Formula & Symmetry & System & Theory & Remark & Result \\
\hline
TlAlF4 & I4/mcm & neutral Al vacancy, 24-atom cell & GGA-PBEsol & doubtful: the moment doesn't fit the electron count, so bands are partly filled on this k-mesh & total magnetic moment per cell 0.595 Bohr magnetons; maximum spin magnetic moment on a single atom 0.062 Bohr magnetons \\
Al$_4$P$_2$AsSb & R3m & point defect Si$_{Sb}$, on 1 of 4 sublattice sites & LDA & doubtful: the moment doesn't fit the electron count, so bands are partly filled on this k-mesh & total magnetic moment per cell 0.555 Bohr magnetons; maximum spin magnetic moment on a single atom 0.129 Bohr magnetons \\
Mg$_5$ZnO$_6$ & Amm2 & point defect V$_{Zn}^{0}$, 48-atom supercell & GGA-PBEsol & doubtful: the moment doesn't fit the electron count, so bands are partly filled on this k-mesh & total magnetic moment per cell 1.093 Bohr magnetons; maximum spin magnetic moment on a single atom 0.152 Bohr magnetons \\
Al$_2$SeS & P$\bar{6}$m2 & point defect Al$_{Se}^{0}$, 32-atom supercell & r2SCAN+D3(BJ) & doubtful: the moment doesn't fit the electron count, so bands are partly filled on this k-mesh & total magnetic moment per cell 0.796 Bohr magnetons; maximum spin magnetic moment on a single atom 0.054 Bohr magnetons \\
AlSb & F$\bar{4}$3m & point defect V$_{Al}^{0}$, 32-atom supercell & GGA-PBE & doubtful: the moment doesn't fit the electron count, so bands are partly filled on this k-mesh & total magnetic moment per cell 1.849 Bohr magnetons; maximum spin magnetic moment on a single atom 0.114 Bohr magnetons \\
YSeH & P-6m2 & Bi substituting for Se, 1 in 8 & r2SCAN+rVV10 & - & total magnetic moment per cell 0.926 Bohr magnetons; maximum spin magnetic moment on a single atom 0.303 Bohr magnetons \\
Ga$_2$Al$_2$Se$_3$S & P3m1 & point defect Cl$_{S}$ (site 1 of 2), doped with 12.5% chlorine & vdW-DF2 & doubtful: the moment doesn't fit the electron count, so bands are partly filled on this k-mesh & total magnetic moment per cell 0.778 Bohr magnetons; maximum spin magnetic moment on a single atom 0.156 Bohr magnetons \\
Si$_3$Ge$_3$N$_8$ & R3 & point defect V$_{N}^{0}$ (next to 2 Ge and 1 Si), 28-atom supercell & GGA-PBEsol & doubtful: the moment doesn't fit the electron count, so bands are partly filled on this k-mesh & total magnetic moment per cell 0.854 Bohr magnetons; maximum spin magnetic moment on a single atom 0.156 Bohr magnetons \\
α-LiAlO$_2$ & - & point defect P$_{O}$, biaxially strained by -0.75% in the (0001) plane ({111} in cubic notation), substituted fraction 1/14 & mBJ & - & total magnetic moment per cell 1 Bohr magnetons; maximum spin magnetic moment on a single atom 0.408 Bohr magnetons \\
LaCoSi & P4/nmm & point defect Si$_{Co}^{0}$, 24-atom supercell & GGA-PBEsol & doubtful & total magnetic moment per cell 2.689 Bohr magnetons \\
InAlO$_3$ & P6$_3$/mmc & point defect P$_{O}$ (4-fold site), on 1 of 18 sublattice sites & mBJ & - & total magnetic moment per cell 1 Bohr magnetons; maximum spin magnetic moment on a single atom 0.396 Bohr magnetons \\
BaSrTi2O6 & Cm & Fe substituting for Ti (site 1 of 2), 1 in 6 & GGA-PBEsol & - & total magnetic moment per cell 2 Bohr magnetons; maximum spin magnetic moment on a single atom 1.659 Bohr magnetons \\
Cu$_2$PtWO$_6$ & R$\bar{3}$ & point defect V$_{Cu}^{0}$, 40-atom supercell & vdW-DF-cx & doubtful: the run may have ended in a false, metastable or unconverged electronic or spin state & total magnetic moment per cell 0.004 Bohr magnetons; maximum spin magnetic moment on a single atom 0.001 Bohr magnetons \\
MgCdZn$_6$O$_8$ & Cm & point defect P$_{O}$ (site 2 of 6), on 1 of 16 sublattice sites & PBE+D3(BJ) & doubtful & total magnetic moment per cell 0.333 Bohr magnetons; maximum spin magnetic moment on a single atom 0.201 Bohr magnetons \\
tetragonal Ba₂O₆RuSn & P4/mmm, #123 & Sb_Sn defect, 1 in 4 & HSE & doubtful & total magnetic moment per cell 7 Bohr magnetons; maximum spin magnetic moment on a single atom 1.082 Bohr magnetons \\
In$_2$Ga$_3$N$_5$ & R3m & point defect V$_{N}^{0}$ (site 5 of 5), 30-atom supercell & LDA & doubtful & total magnetic moment per cell 0.075 Bohr magnetons; maximum spin magnetic moment on a single atom 0.009 Bohr magnetons \\
Ga$_2$AlAs$_3$ & Cm & point defect V$_{As}^{0}$ (next to 1 Al and 3 Ga), 30-atom supercell & GGA-PBE & doubtful: the moment doesn't fit the electron count, so bands are partly filled on this k-mesh & total magnetic moment per cell 0.744 Bohr magnetons; maximum spin magnetic moment on a single atom 0.089 Bohr magnetons \\
CdHgSTe & P3m1 & point defect V$_{Cd}^{0}$, biaxially strained by +0.8% in the (0001) plane (ordered-cell indices), supercell of 36 atoms & SCAN & doubtful & total magnetic moment per cell 0.376 Bohr magnetons; maximum spin magnetic moment on a single atom 0.076 Bohr magnetons \\
La$_2$SbF$_2$Cl & P4mm & point defect V$_{F}^{0}$, 24-atom supercell & r²SCAN & - & total magnetic moment per cell 1 Bohr magnetons; maximum spin magnetic moment on a single atom 0.060 Bohr magnetons \\
Zr3N2O3 & Cmc21 & C substituting for N (4-fold site), 12.5% C & GGA-PBE & - & total magnetic moment per cell 0.998 Bohr magnetons; maximum spin magnetic moment on a single atom 0.292 Bohr magnetons \\
Al4Se3S & P3m1 & As substituting for S, 25% As & HSE & doubtful & total magnetic moment per cell 1 Bohr magnetons \\
RuCo$_3$Si$_4$ & R3 & point defect V$_{Co}^{0}$, 32-atom supercell & GGA-PBEsol & - & total magnetic moment per cell 2.116 Bohr magnetons; maximum spin magnetic moment on a single atom 0.242 Bohr magnetons \\
CuFeMn$_2$O$_6$ & R3 & point defect Fe$_{Cu}^{0}$, 40-atom supercell & r²SCAN & doubtful: the moment doesn't fit the electron count, so bands are partly filled on this k-mesh & total magnetic moment per cell 10.16 Bohr magnetons; maximum spin magnetic moment on a single atom 3.662 Bohr magnetons \\
W2MoS5Se & - & P substituting for S (site 4 of 5) in a sheet, 1 in 15 & GGA-PBEsol & doubtful: the moment doesn't fit the electron count, so bands are partly filled on this k-mesh & total magnetic moment per cell 0.693 Bohr magnetons; maximum spin magnetic moment on a single atom 0.083 Bohr magnetons \\
Sn$_3$Ge$_3$N$_8$ & Pm & point defect V$_{Ge}^{0}$ (site 2 of 3), 28-atom supercell & SCAN & - & total magnetic moment per cell 4 Bohr magnetons; maximum spin magnetic moment on a single atom 0.785 Bohr magnetons \\
S & P3$_2$21 & point defect Bi$_{S}$, on 1 of 27 sublattice sites & WC & - & total magnetic moment per cell 1 Bohr magnetons; maximum spin magnetic moment on a single atom 0.202 Bohr magnetons \\
GaAlN$_2$ & Cm & point defect V$_{N}^{0}$ (site 4 of 6), 36-atom supercell & LDA & doubtful & total magnetic moment per cell 0.389 Bohr magnetons; maximum spin magnetic moment on a single atom 0.134 Bohr magnetons \\
Cs2TlFeF6 & Fm-3m & Hg substituting for Tl, 1 in 4 & r2SCAN+rVV10 & - & total magnetic moment per cell 19 Bohr magnetons; maximum spin magnetic moment on a single atom 4.240 Bohr magnetons \\
Cu$_2$InGaO$_4$ & Pmma & point defect V$_{Cu}^{0}$ (site 2 of 2), 32-atom supercell & r2SCAN+D3(BJ)-ATM & - & total magnetic moment per cell 1 Bohr magnetons; maximum spin magnetic moment on a single atom 0.170 Bohr magnetons \\
BaSrF$_2$ClI & Pm & point defect Te$_{Cl}$ (9-fold site), doped with 25% tellurium & r2SCAN+rVV10 & - & total magnetic moment per cell 1 Bohr magnetons; maximum spin magnetic moment on a single atom 0.558 Bohr magnetons \\
Mo2S3Se & Pmm2 & Cl substituting for Se, 1 in 4 & PBE+D3(BJ) & doubtful & total magnetic moment per cell 0.110 Bohr magnetons; maximum spin magnetic moment on a single atom 0.032 Bohr magnetons \\
Al2SiO5 & Pnnm & Sn substituting for Al (5-fold site), 1 in 8 & GGA-PBE & doubtful & total magnetic moment per cell 0.500 Bohr magnetons; maximum spin magnetic moment on a single atom 0.176 Bohr magnetons \\